bare RuAl(110), surface Al atom (bonded to 6 Ru and 3 Al, and to C and Co of the adsorbate; 0.1 Å below the adsorbate-free surface's top heavy atom) beside reacted Co(CO)3(NO) (split into C2CoNO3 (on Al and Ru) and CO (on Ru)), coverage 1.00 per nm² by PBEsol ΔSCF on r2SCAN+rVV10 geometries (remark: its lab check passed, but had no case like this; its calibration, in a metal, may not carry over; other products may be lower) => Al 2p3/2 core-level binding energy (CLBE, Fermi-level reference, aligned to one measured peak) 72.08 eV
amorphous SiO2 film surface with an areal OH density of 4.1/nm², reaction O-H* + MoO2Cl2 → O-MoO2Cl* + HCl at a full inhibitor layer of pyridine (bound by pyridine → pyridine*; 2.1 per nm²), supercell area of 1.45 nm² by r2SCAN+rVV10 (remark: not checked against measurements; one patch of a glass that a learned potential made; the slab has a lower form) => transition-state energy referenced to the reactants at infinite separation -0.17 eV, activation barrier from the adsorbed state 0.98 eV, reaction energy to the adsorbed products, relative to the separated reactants -0.20 eV, net reaction energy with reactants and products at infinite separation -0.05 eV
amorphous oxide of In and Ga in the atomic ratio 3:1, 12 O atoms (those within 4 Å of the defect) at interstitial H (charge -1; as H on metal; nearest metals Ga at 1.5 Å, Ga at 3.0 Å, In at 3.0 Å, Ga at 3.1 Å and Ga at 3.2 Å) by DFT-r2SCAN (remark: not checked against measurements; a learned potential made the glass; usually not the lowest form at this charge; without the cell's charged background, about 0.2 eV higher per unit of positive charge) => average initial-state O 1s core-level binding energy shift relative to the same atoms in the defect-free structure -0.07 eV
bare Pd(111), etch step HF(g) → F (on 3 Pd) + H (on 3 Pd) (HF breaking its H-F bond), 1.05 nm² cell by rev-vdW-DF2//r2SCAN+rVV10 (remark: not checked against measurements; its electronic state is in doubt) => activation energy from the adsorbed state 0.83 eV, energy of the TS referenced to the separated reactants 0.66 eV, reverse reaction barrier 0.64 eV, max_(i<j) (E_j − E_i) along the reaction path 0.83 eV
OH/H-terminated Si(100)-(2×1) (one of each per dimer, all OH on the same side of the dimer row), O atom (in C2H4O; bonded to C, and to Si of the surface) of reacted MeCHO (inserted into a surface Si-Si bond), coverage 0.85 × 10¹⁴ cm⁻² by HSE06 ΔSCF on r2SCAN+rVV10 geometries (remark: other products may be lower) => O 1s core ionization energy (relative to the vacuum level of the surface with no adsorbate, calibrated using one experimental peak) 536.08 eV
zinc blende SiGe, P atom occupying a Ge lattice site adjacent to a Si vacancy, an ordered alloy, charge 0, spin 1/2, about Cs symmetry, nucleus: Ge with 3 Si at 2.40 Å, with the most spin by DFT-HSE06 => Voronoi spin population of the atom 0.449 electrons, N_s↑ − N_s↓ in the atom's PAW sphere 0.051 electrons, net p-electron spin within the atom's projector augmented-wave sphere 0.203 electrons, N_d↑ − N_d↓ in the atom's PAW sphere -0.001 electrons
sinoite (disilicon dinitride oxide), nitrogen–silicon divacancy, charge +1, spin 1, about C1 symmetry, nucleus: N with 1 N at 1.40 Å and 2 Si at 1.87 to 1.93 Å, 3.67 Å from the atom with the most spin by DFT-HSE06 => principal component of A(¹⁴N) with the smallest absolute value -0.90 MHz, principal component of A(¹⁴N) with the second-largest magnitude -1.27 MHz, ¹⁴N HFC tensor principal value of greatest magnitude 31.8 MHz, core spin-polarisation contribution to the ¹⁴N Fermi contact term -10.8 MHz
V_O defect in the interface region of SiO2 on Si(110), at a depth of 5.5 Å in amorphous SiO2 from interface 2, 2-fold coordinated by Si by DFT-HSE06 (remark: one site in one model; one charge is only metastable; not converged with the cell's size; this method missed its lab check) => energy of the +2/+1 charge transition level above the valence-band maximum of silicon -0.27 eV, CTL (+2/+1) depth below the Si CBM 1.40 eV, (+2/+1) charge transition level above the VBM of amorphous SiO2 3.32 eV, separation between the amorphous SiO2 conduction-band edge and the +2/+1 trap level, E_C − E_t 4.15 eV, energy of the +2/0 charge transition level above the valence-band maximum of silicon -0.85 eV, CTL (+2/0) depth below the Si CBM 1.98 eV
a-InGaZnO4 cooled at a rate of 3 × 10¹² K/s, O atom (bonded to 3 Ga at 1.90 to 1.92 Å), defect-free, melt-quenched sample 2 by HSE06 on r2SCAN geometries (remark: such values missed their lab check; a learned potential made the glass) => oxygen-17 quadrupolar coupling C_Q 6.49 MHz
process CHF2Cl(g) + e⁻ → CF2Cl(g) + H⁺(g) + 2e⁻ by PBE0-D3(BJ)//ωB97X-D3(BJ) => thermochemical onset at 0 K 17.75 eV
reaction of adsorbed BH3 with adsorbed F to give adsorbed BH2 and adsorbed HF on Mo(110) pre-covered with 10.7 F atoms per nm², A = 1.12 nm² by harmonic transition-state theory on RPBE//rev-vdW-DF2 (remark: the layer rearranges into a higher form than its reference, and a lower one may exist; an adsorbed state may be short-lived; the layer has a lower arrangement that the search missed) => log10 of the site-normalized backward rate constant in s⁻¹ at unit coverages, 300 °C 4.9
germanium-I, In substitutional, ground-state configuration in each charge state by DD-r2SCAN => elastic dipole P at charge -1, Fermi level at the valence band maximum, with P_ij = P δ_ij (positive for expansion of the host) 5.2 eV
CH3CH2CH2* → CH3CHCH2* + H* step on the Si-terminated IrSi(011) slab (axes b < a < c) by r2SCAN+rVV10//rev-vdW-DF2 (remark: the same calculation in rev-vdW-DF2 missed its lab check) => activation energy from the adsorbed reactant 1.06 eV
cyclo[CCH(O)CHCHCHCH2]* + * → cyclo[CCH(O)CHCHCHCH]* + H* over Rh(211) by rev-vdW-DF2 (remark: not checked against measurements) => reaction energy for separately adsorbed reactants and products -0.29 eV
AlMe2(OiPr) adsorbed on bare monoclinic HfO2(-111), associative (non-dissociative) adsorption at 0.76 nm⁻² by RPBE-D3//r2SCAN+rVV10 (remark: not checked against measurements; counts from the monomer, though the vapour can be largely dimers) => E_ads (negative for stable adsorption) -2.81 eV
the gas-phase dissociative electron attachment e⁻ + InMe2(PH3) → InMe2⁻ + PH3 by r2SCAN-D4//ωB97X-D3(BJ) (remark: not checked against measurements) => thermochemical onset at 0 K -0.89 eV